Computed values

IrB₃ [P6₃/mmc] by optB88-vdW -> density of states within about 0.4 eV of the Fermi level 0.414 states/eV per atom